Crystal & Space group & Case & Method & Remark & Result \\
\hline
ScInS3 & Cmc21 & sheet, 1 layer & TM & doubtful & conduction-band effective mass 0.81 m_0 \\
Cu4Ni4Rh & I4/mmm & - & GGA-PBEsol & - & bulk modulus K 206 GPa \\
Rb₃As₂ & No. 15 & K dopant on a Rb site (10-fold site), 1 out of 18 & r²SCAN & - & unit-cell parameter a 9.056 Å; lattice constant b 9.265 Å; unit-cell edge length c 9.102 Å; average of the 10 shortest interatomic distances from the doping site 3.671 Å; volumetric strain based on volume per atom -0.671 % \\
Al5RhRu4 & P4/mmm & point defect Au_Ru (site 1 of 2), substituted fraction x = 1/16 & r²SCAN & - & unit-cell parameter a 2.987 Å; unit-cell edge length c 14.94 Å; average of the 8 shortest interatomic distances from the doping site 2.674 Å; volumetric strain based on volume per atom 0.686 % \\